## polar orthorhombic (Pca21) ZrO2 with Gd on 6.25% of the cation sites, Si on 3.12% of the cation sites and compensating vacancies on 1.56% of the O sites, stress-free, one quasi-random Zr29Gd2SiO63 cell
HSE06 on r²SCAN+rVV10 geometries results
remark: not checked against measurements; 4f levels left out
calculated E_g (counting any defect levels): 5.22 eV

## perovskite SrTiO3 with 4 Ba for Sr in 8 formula units, one quasi-random cell, (110) film at +2% biaxial strain, space group Cc, pseudocubic axes a ≤ b
PBEsol results
remark: the same calculation in r2SCAN+rVV10 missed its lab check; for one orientation of the dopants; the cell is polar, so this may be a frozen ferroelectric's response; r2SCAN+rVV10 missed a lab check of how strain shifts anatase's soft mode; omits the quantum motion that keeps real SrTiO3 non-polar
soft-mode frequency ω_s in the a direction: 127 cm^-1
soft phonon frequency for polarization along b: 127 cm^-1
soft-mode frequency along the c axis: 80 cm^-1
soft-mode fraction of the ionic dielectric constant along a: 0.14
soft-mode dielectric strength normalised to the sum over all polar phonons (E ∥ b): 0.14
soft-mode share of the c-axis lattice permittivity: 0.14

## the aqueous cleavage of the Si-C bond of SiF3-CH3 (a cluster model of a low-k organosilicate) by F⁻, 4 further explicit waters, etchant at 1 mol/L, associative path
PBE0-D3(BJ)/SMD//B3LYP-D4 results
remark: this method missed its lab check; the change with temperature is unreliable
log10(k_Eyring/s⁻¹) per bond at 80 °C with 1 mol/L etchant: -6.5

## cyclo[CH2CH2CH2CH2CH2CH] adsorbed on Si-terminated hexagonal MoSi2(10-11)
optB88-vdW//rev-vdW-DF2 results
remark: the same calculation in rev-vdW-DF2 missed its lab check
formation energy w.r.t. CH4(g) + H2(g): 3.46 eV